{"compound": "Mg3 Mo1 O6(10-17) slab", "space_group": "R3", "method": "r²SCAN", "γ_surf [J m-2]": 1.12}
{"compound": "Hf1 O6 Pb2 Re1(11-1) slab", "space_group": "C2/m", "method": "r²SCAN", "remark": "perhaps lowered by a distortion", "γ_surf [J m-2]": 0.97}
{"compound": "Hf2 Se3(100) slab", "space_group": "Fddd", "method": "r²SCAN", "γ_surf [J m-2]": 0.51}
{"compound": "As2 S2 Te1(010) slab", "space_group": "Cmc21", "method": "r2SCAN+rVV10", "γ_surf [J m-2]": 0.25}
{"compound": "C1 Mg19 N9 S2 Sb1(10-12) slab", "space_group": "P63/mmc", "method": "r²SCAN", "γ_surf [J m-2]": 1.53}
{"compound": "Al2 Au1 Pd8(010) slab", "space_group": "C2/m", "method": "r²SCAN", "γ_surf [J m-2]": 1.58}
{"compound": "Ag2 Bi1 I1 O6(111) slab", "space_group": "P-1", "method": "r2SCAN+rVV10", "γ_surf [J m-2]": 0.68}
{"compound": "Al3 B8 Cu1 Mn8(001) slab", "space_group": "P2/m", "method": "r²SCAN", "γ_surf [J m-2]": 1.80}
{"compound": "Ba2 Ge1(001) slab", "space_group": "Pnma", "method": "r²SCAN", "γ_surf [J m-2]": 0.44}
{"compound": "S", "space_group": "C2/c", "system": "(13-1) surface", "method": "r2SCAN+D4", "γ_surf [J m-2]": 0.11}
{"compound": "Mn2 Nb1(210) slab", "space_group": "Fd-3m", "method": "r2SCAN+rVV10", "γ_surf [J m-2]": 2.66}
{"compound": "Co2 Pd1 Se12 Ta4(40-3) slab", "space_group": "C2/m", "system": "spin-paired calculation", "method": "r2SCAN+rVV10", "γ_surf [J m-2]": 0.27}
{"compound": "Mn1 Ru1 Si1(0001) slab", "space_group": "P-62m", "method": "r²SCAN", "γ_surf [J m-2]": 2.14}
{"compound": "Ag1 Cu1 I2(110) slab", "space_group": "I-42d", "method": "r2SCAN+rVV10", "remark": "perhaps lowered by a distortion", "γ_surf [J m-2]": 0.19}
{"compound": "Co2 In1 Sc2(201) slab", "space_group": "P4/mbm", "method": "r²SCAN", "γ_surf [J m-2]": 1.38}
{"compound": "Al1 Co4 Fe2 Ge1(100) slab", "space_group": "Amm2", "method": "r²SCAN", "γ_surf [J m-2]": 2.30}